PET-OMat-S (machine-learned potential) predicts that Pb2GeSi in R3m has a lowest optical phonon at the zone centre (negative if imaginary) of 36.94 cm⁻¹.
PET-OMAD-S (machine-learned potential) gives Co2CuPtAl4 in No. 1 (+1.6% [001] uniaxial strain) a volume of 12.8 Å³ per atom.
PBE gives a nanosheet of WMoS4 a lowest optical phonon at the zone centre (negative if imaginary) of 141.1 cm⁻¹.
LDA predicts that In4P3Sb in No. 38 (+2.4% [010] uniaxial strain) has an energy relative to the unstrained cell of 3.792 meV/atom and a uniaxial stress, positive in tension of 1.862 GPa.
r²SCAN+D3(BJ) gives Mo2SSe3 in No. 164 ((0001) plane strained biaxially by +0.75%) a hole mass (harmonic mean over directions) of 0.928 m_e.
PBE gives LiInO2 in P63/mmc (at 4 GPa) a volume of 13.4 Å³ per atom.
PBEsol predicts that HfTa in No. 65 has a density of states within about 0.2 eV of the Fermi level of 1.598 states/eV per atom and a mean Fermi velocity of 4.277 10⁵ m/s.
PET-MAD-S 1.6 (machine-learned potential) predicts that Mo3Mn3Pt2 in No. 187 (+2.4% [1-100] uniaxial strain) has a volume of 13.9 Å³ per atom.